First-principles data

Within LAK on r2SCAN geometries, an O atom (neighbours In at 2.15 Å (which has 6 O), In at 2.17 Å (6 O), In at 2.18 Å (5 O); 3.96 Å from the defect) at an O vacancy holding one H (charge 0; as H on metal; the missing O was bonded to 2 In and 1 Ga; nearest metals Ga at 1.6 Å, In at 2.2 Å, In at 2.7 Å, Ga at 3.1 Å and Ga at 3.4 Å) in amorphous In-Ga oxide (In:Ga = 1:2) (remark: a learned potential made the glass; this form is never the stable one in HSE06) is found to have a N_s↑ − N_s↓ in the atom's PAW sphere of 0.012 electrons and a p contribution to the atom's net spin in its projector augmented-wave (PAW) sphere of 0.063 electrons.
Within HSE06 on r2SCAN geometries, a Zn atom (neighbours O at 1.92, 1.99, 1.99 and 2.11 Å; H at 1.88 Å; nearest metal Zn at 2.78 Å; 1.88 Å from the defect) at interstitial H (charge 0; as H on metal; nearest metals Zn at 1.8 Å, Zn at 1.9 Å, In at 2.5 Å, Ga at 2.8 Å and Zn at 3.4 Å) in non-crystalline InGaZnO4 formed by cooling at 3 kelvin per picosecond (remark: a learned potential made the glass; the structure isn't a minimum in HSE06; this form is never the stable one in HSE06) is found to have a N_s↑ − N_s↓ in the atom's PAW sphere of -0.009 electrons, a p contribution to the atom's net spin in its projector augmented-wave (PAW) sphere of 0.005 electrons and a d contribution to the atomic spin moment inside the PAW sphere of 0.042 electrons.
Within HSE06 on r2SCAN geometries, a Zn atom (neighbours O at 1.94, 1.98 and 2.05 Å; nearest metal Ga at 2.55 Å; 1.72 Å from the defect) at an O vacancy (charge +1; the missing O was bonded to 1 Ga and 2 Zn; nearest metals Ga at 1.6 Å, Zn at 1.7 Å, Zn at 2.6 Å, Ga at 3.0 Å and Zn at 3.7 Å) in amorphous InGaZnO_x (In/Ga/Zn molar ratio 1/3/6) (remark: a learned potential made the glass; this form is never the stable one in HSE06) is found to have a N_s↑ − N_s↓ in the atom's PAW sphere of 0.074 electrons, a p contribution to the atom's net spin in its projector augmented-wave (PAW) sphere of 0.074 electrons and a d contribution to the atomic spin moment inside the PAW sphere of 0.009 electrons.
A Ga atom (neighbours O at 1.82, 1.88, 1.90, 1.91 and 2.34 Å; nearest metal Ga at 2.77 Å; 4.6 Å from the defect) at an O vacancy (charge +1; the missing O was bonded to 3 Ga; nearest metals Ga at 1.8 Å, Ga at 1.8 Å, Ga at 2.1 Å, Ga at 3.6 Å and Ga at 3.7 Å) in amorphous In-Ga oxide (In:Ga = 1:5) was studied in LAK on r2SCAN geometries (remark: a learned potential made the glass; this form is never the stable one in HSE06), where its N_s↑ − N_s↓ in the atom's PAW sphere equals 0.005 electrons, its p contribution to the atom's net spin in its projector augmented-wave (PAW) sphere equals 0.003 electrons and its d contribution to the atomic spin moment inside the PAW sphere equals 0.001 electrons.